First-principles data

At the rev-vdW-DF2 on r²SCAN+rVV10 geometries level, the reaction Hf-O + HF → Hf-F + H-O of one molecule with one Hf-O bond in a-La2Hf2O7 (single site picked for low TS energy, d(Hf–O) = 2.03 Å, attacked Hf coordination 6 O, leaving O coordination 1 Hf + 3 La, angles to the bond at that O = 87°, 95°, 96°) (remark: the same calculation in r2SCAN+rVV10 missed its lab check on reaction energies; a learned potential made the glass; other bonds change too; the search is unsure in glasses with a metal; the molecule falls apart with no barrier; the attacked bond doesn't fully break; the energy may include a settling of the glass) shows an overall reaction energy from the free gas molecule and guest-free glass to the product (negative if downhill) of -1.21 eV. At the r²SCAN+rVV10//rev-vdW-DF2 level, decomposition of adsorbed SiCl2N(CH3)2 to adsorbed N(CH3)2 and adsorbed SiCl2 on Co/Si-terminated CoSi2(110) (remark: not checked against measurements) shows an energy change of the surface reaction, each species adsorbed on its own of -0.05 eV. At the RPBE//r²SCAN+rVV10 level, the ligand transfer F* + HCOOH → HCOO* + HF, which hands HCOO to a top Zr atom (originally bonded to 6 F) on β-phase ZrF4(100) (surface unit cell of 1.54 nm²) (remark: not checked against measurements; the product has a lower form) shows a reaction energy at infinite separation of both reactants and products of 0.72 eV and a desorption energy of the gaseous reaction product of 0.10 eV. According to rev-vdW-DF2, the reaction Al(C2H5)2(Cp)* → Al(C2H5)2* + (Cp)* on Al-terminated NiAl(100) (remark: this method puts whole depositions too far uphill; an adsorbate's ring lies on the surface, and has nearly left its metal) has an energy change of the surface reaction, each species adsorbed on its own of -0.58 eV. At the r²SCAN+rVV10//rev-vdW-DF2 level, scission of surface-bound CH2CH2C(O)CHCCCH into surface-bound CH2CH2CO and CHCCCH on Ir(100) (remark: not checked against measurements) shows an energy change of the surface reaction, each species adsorbed on its own of -0.51 eV. According to r²SCAN+rVV10//rev-vdW-DF2, the reaction CH4* → CH3* + H* on Al/Cu-terminated η2-CuAl(001) (axes b < c < a) (remark: not checked against measurements) has an energy change of the surface reaction, each species adsorbed on its own of -0.02 eV. At the rev-vdW-DF2 level, the reaction SiN(CH3)2* + H* → HN(CH3)2* + Si* on Si/Ti-terminated Ti5Si3(0001) (remark: not checked against measurements; the program warned about an electronic state) shows an energy change of the surface reaction, each species adsorbed on its own of 1.32 eV. According to optB88-vdW//rev-vdW-DF2, SiHI* → SiI* + H* on the Mo/Si-terminated (110) surface of tetragonal MoSi2 (remark: not checked against measurements) has an energy change of the surface reaction, each species adsorbed on its own of -0.13 eV. According to rev-vdW-DF2, the reaction Al(CH3CH(CH2)CH3)(acac)* → Al(acac)* + CH3CH(CH2)CH3* on Al/Cu-terminated θ-CuAl2(101) (acac: acetylacetonate) (remark: this method puts whole depositions too far uphill) has an energy change of the surface reaction, each species adsorbed on its own of 0.71 eV. According to rev-vdW-DF2//r²SCAN+rVV10, the etch step ClF3(g) → ClF (on 1 N) + 2 F (each on 1 Ga) (ClF3 breaking its Cl-F bond) on bare GaN(10-10) (0.99 nm² cell) (remark: not checked against measurements; the path was followed in a higher electronic state) has an energy of reaction (infinitely separated reactants to product) of -4.35 eV. According to r²SCAN+rVV10//rev-vdW-DF2, the reaction Ti(CH3)Cl* → Ti(CH3)* + Cl* on Si/Ti-terminated C54-TiSi2(131) (axes a < b < c) (remark: this method puts whole depositions too far uphill) has an energy change of the surface reaction, each species adsorbed on its own of 1.05 eV. At the RPBE//rev-vdW-DF2 level, the reaction Zr(N(CH3)2)4* → Zr(CH3NCH2)(N(CH3)2)3* + H* on Al-terminated D023-ZrAl3(110) (remark: this method puts whole depositions too far uphill) shows an energy change of the surface reaction, each species adsorbed on its own of -0.15 eV. According to optB88-vdW//rev-vdW-DF2, the reaction Ni(CH2CHCH)* → Ni* + CH2CHCH* on Ni/Si-terminated NiSi(010) (axes b < a < c) (remark: this method puts whole depositions too far uphill) has an energy change of the surface reaction, each species adsorbed on its own of -0.11 eV. At the PBE0-D3(BJ) on r²SCAN+rVV10 geometries level, the reaction Si-Si + H2 → Si-H + H-Si of one molecule with one Si-Si bond in SiOₓ glass (x = 1.75, simulated as Si40O70) (site-averaged over 2 representative bonds) (remark: the same calculation in r2SCAN+rVV10 missed its lab check on reaction energies; the glass is a bond-switching model; many such bonds gave no path) shows an overall reaction energy from the free gas molecule and guest-free glass to the product (negative if downhill) of 0.26 eV. At the r²SCAN on r²SCAN+rVV10 geometries level, the reaction Ge-Ge + H2O → Ge-OH + H-Ge of one molecule with one Ge-Ge bond in a-GeSe (at one 2.65 Å Ge–Ge bond selected for a low-lying TS, attacked centre linked to 2 Se and 2 Ge, leaving centre to 2 Se and 2 Ge with its back bonds at 99°, 108° and 140° to that bond) (remark: the same calculation in r2SCAN+rVV10 missed its lab check on reaction energies; a learned potential made the glass) shows an overall reaction energy from the free gas molecule and guest-free glass to the product (negative if downhill) of 0.79 eV. At the optB88-vdW//rev-vdW-DF2 level, the reaction Al(C2H5)Cl2* → Al(C2H5)Cl* + Cl* on Al-terminated Ni2Al3(10-11) (remark: this method puts whole depositions too far uphill) shows an energy change of the surface reaction, each species adsorbed on its own of 0.22 eV. According to optB88-vdW//rev-vdW-DF2, scission of surface-bound SiCl2CH3 into surface-bound CH3 and SiCl2 on W(110) (remark: not checked against measurements) has an energy change of the surface reaction, each species adsorbed on its own of 0.09 eV. According to r²SCAN+rVV10, the reaction Si-O + NH3 → Si-NH2 + H-O of one molecule with one Si-O bond in low-density SiO2 glass (scission of a representative 1.61 Å bond, with 4 O around the attacked silicon and 2 Si subtending 146° at the leaving oxygen) (remark: this method missed its lab check on reaction energies; the glass is a bond-switching model) has an overall reaction energy from the free gas molecule and guest-free glass to the product (negative if downhill) of 0.96 eV. At the r²SCAN+rVV10 level, the reaction NH2* → NH* + H* (decomposition of an adsorbed fragment; the group's H moves to a surface Ge atom that is three or more bonds from its site, and its N atom bonds to a surface Ge atom that is bonded to its site) at the two atoms of one dimer (Ge-NH2 and Ge-H) on Ge(001)-(2×1), bare except at the reaction site (surface cell area 2.56 nm²) (remark: not checked against measurements) shows an energy change of the reaction of 0.65 eV and a ΔEr to the product at the lowest-energy site found of 0.51 eV. According to optB88-vdW//rev-vdW-DF2, the reaction CH3OH* → CH2OH* + H* on Mo(321) precovered with 6.3 Br per nm² (1.11 nm² cell) (remark: not checked against measurements; the layer rearranges into a higher form than its reference, and a lower one may exist) has an energy change of the surface reaction, each species adsorbed on its own of 0.18 eV. At the RPBE//r²SCAN+rVV10 level, the reaction O-H* + Sn(OtBu)4 → O-Sn(OtBu)3* + tBuOH (first ligand exchange) on hydroxylated rutile SnO2(110) with 4.7 terminal OH and 4.7 bridging OH per nm² (surface cell area 1.29 nm²) (remark: not checked against measurements; sensitive to the slab's thickness) shows an E_rxn (separated products vs. separated reactants) of 0.73 eV, an E(separated products, best site found) − E(separated reactants) of 0.58 eV, an E_rxn with the gaseous product still adsorbed, relative to the separated reactants of 1.82 eV and an energy cost of desorbing the gaseous product from the surface of -1.08 eV. At the r²SCAN+rVV10//rev-vdW-DF2 level, Ta(CH3OH)(CH3O)3(NH)* dissociation into Ta(CH3O)3(NH)* + CH3OH* on the nitrogen-terminated (10-11) surface of ε-TaN (remark: this method puts whole depositions too far uphill) shows an energy change of the surface reaction, each species adsorbed on its own of -0.97 eV. At the r²SCAN+rVV10 level, the etch step XeF2(g) → F (on 1 Mo) + XeF (near the surface, with no covalent bond to it) (XeF2 breaking its Xe-F bond) on β-Mo2N (001), clean surface (surface unit cell of 1.44 nm²) (remark: not checked against measurements; r2SCAN+rVV10's magnetism here may be an artefact; the surface is metastable, as it has a lower form) shows a product energy with respect to the separated reactants of -4.04 eV. At the ωB97M-V//r²SCAN+rVV10 level, the etch step *Hf + *OH + HF(g) + NH3(g) → *Hf-F + H2O(g) + NH3(g) (HF turning OH into H2O, with NH3 as the proton's relay) on amorphous HfO2 surface bearing 6.7 OH per square nanometre (surface unit cell of 1.19 nm²) (remark: not checked against measurements; one patch of a glass that a learned potential made; the product is barely a minimum) shows an energy change from the separated reactants to the products as adsorbed, desorption not included of -1.36 eV. At the r²SCAN on r²SCAN+rVV10 geometries level, the reaction Si-OH + H2S → Si-SH + H2O of one molecule with one Si-OH bond in a-SiO2 (1 OH per 6 Si, Si36O75H6 supercell) (site-averaged over 3 representative bonds) (remark: the same calculation in r2SCAN+rVV10 missed its lab check on reaction energies; the glass is a bond-switching model) shows a reaction energy (relative to the gas-phase molecule and pristine glass, by-product in the gas phase, negative if exothermic) of 0.85 eV. According to optB88-vdW//rev-vdW-DF2, the reaction Ru(dmpd)2* → Ru(dmpd)* + dmpd* on Ru(0001) (dmpd: 2,4-dimethylpentadienyl) (remark: this method puts whole depositions too far uphill) has an energy change of the surface reaction, each species adsorbed on its own of -2.71 eV. According to optB88-vdW//rev-vdW-DF2, the reaction Zr(cyclo[CCHCHCHCH])Cl3* → ZrCl3* + cyclo[CCHCHCHCH]* on Si-terminated ZrSi2(021) (axes c < a < b) (remark: this method puts whole depositions too far uphill) has an energy change of the surface reaction, each species adsorbed on its own of -0.18 eV. At the rev-vdW-DF2 on r²SCAN+rVV10 geometries level, the reaction Se-Se + CH3OH → Se-OCH3 + H-Se of one molecule with one Se-Se bond in a-GeSe2 (lowest among the bonds of this kind examined) (remark: the same calculation in r2SCAN+rVV10 missed its lab check on reaction energies; a learned potential made the glass) shows an overall reaction energy from the free gas molecule and guest-free glass to the product (negative if downhill) of 0.68 eV. According to r²SCAN+rVV10, the etch step (*Si)2SiI2 + I2(g) → (*Si)SiI3 + *SiI (I2 breaking the Si-Si back bond; once the site has reacted with 1 HI) on (111)-oriented silicon in which every top surface atom carries one H atom (1.15 nm² supercell) (remark: not checked against measurements; a ligand bridges two atoms, which the equation doesn't show; other bonds change too) has an energy of reaction (infinitely separated reactants to product) of 1.23 eV. According to RPBE//rev-vdW-DF2, the reaction SiCl4* → SiCl3* + Cl* on Ru/Si-terminated CsCl-type RuSi(110) precovered with 14.4 Si per nm² (0.97 nm² cell) (remark: not checked against measurements; the surface itself rearranges) has an energy change of the surface reaction, each species adsorbed on its own of -0.61 eV. At the rev-vdW-DF2//r²SCAN+rVV10 level, the reaction CH3* + H* → CH4(g) (recombinative desorption) at the two atoms of one dimer (C-CH3 and C-H) on otherwise H-covered diamond(001)-2×1 (1.01 nm² cell) (remark: not checked against measurements) shows a reaction energy to the separated products of 2.83 eV, a reaction energy to the adsorbed products, before desorption of 2.70 eV and an energy cost of desorbing the gaseous product from the surface of 0.13 eV. At the RPBE//rev-vdW-DF2 level, the reaction NiH(tmeda)Cl* → Ni(tmeda)Cl* + H* on Ni(111) (tmeda: tetramethylethylenediamine) (remark: this method puts whole depositions too far uphill) shows an energy change of the surface reaction, each species adsorbed on its own of -0.04 eV.